{"formula": "beta-NaFeO2-type LiInS₂", "xc": "r2SCAN", "G [GPa]": 18, "elastic modulus [GPa]": 46}
{"formula": "cobalt gallium germanide Co₃Ga₂Ge", "sg": "#65", "xc": "r2SCAN", "G [GPa]": 79, "elastic modulus [GPa]": 208}
{"formula": "Cd3Zn2TeS4", "sg": "Imm2", "xc": "r²SCAN+rVV10", "G [GPa]": 21, "elastic modulus [GPa]": 56}
{"formula": "gamma-Sr₂GeSe₄", "xc": "r2SCAN", "G [GPa]": 16, "elastic modulus [GPa]": 41}
{"formula": "Cs3 O4 P1", "sg": "#62", "xc": "r2SCAN", "G [GPa]": 13, "elastic modulus [GPa]": 35}
{"formula": "BaCa2Br6", "sg": "P-31m", "xc": "r²SCAN+rVV10", "G [GPa]": 8, "elastic modulus [GPa]": 21}
{"formula": "hafnium aluminum carbide HfAl₄C₄", "sg": "#164", "xc": "r2SCAN", "G [GPa]": 134, "elastic modulus [GPa]": 324}
{"formula": "gold bismuth antimonide Au₂Bi₃Sb", "sg": "#148", "xc": "r²SCAN+rVV10", "G [GPa]": 22, "elastic modulus [GPa]": 61}
{"formula": "cobalt aluminum oxide CoAl₂O₄", "sg": "#227", "xc": "r2SCAN", "G [GPa]": 99, "elastic modulus [GPa]": 256, "expt.": "Young's modulus 285 GPa (ceramic, 298 K, extrapolated to zero porosity)"}
{"formula": "Gd12Ta3AsO28", "sg": "C2/m", "xc": "r2SCAN", "G [GPa]": 83, "elastic modulus [GPa]": 209}
{"formula": "SrYScTe4", "sg": "Pnma", "xc": "r2SCAN", "G [GPa]": 23, "elastic modulus [GPa]": 58}
{"formula": "MgPt3", "sg": "Pm-3m", "xc": "r2SCAN", "G [GPa]": 86, "elastic modulus [GPa]": 226}
{"formula": "radium tin sulfide Ra₃Sn₂S₇", "sg": "#14", "xc": "r²SCAN+rVV10", "G [GPa]": 15, "elastic modulus [GPa]": 39}
{"formula": "Ge1 N1 Zr3", "sg": "#63", "xc": "r2SCAN", "G [GPa]": 97, "elastic modulus [GPa]": 244}
{"formula": "α-NaSbS₂", "xc": "r2SCAN", "G [GPa]": 16, "elastic modulus [GPa]": 40}
{"formula": "Ti-Mo-Rh compound Ti₃MoRh", "sg": "#63", "xc": "r2SCAN", "G [GPa]": 75, "elastic modulus [GPa]": 190}